DFT results

BaY2ReIrH12 (space group No. 160), (0001)-oriented surface | r²SCAN (remark: may be polar) | surface energy per unit area: 0.52 J/m²
Na2LiMnF5 (space group Ima2), (100) surface | r2SCAN+U | surface energy per unit area: 0.43 J/m²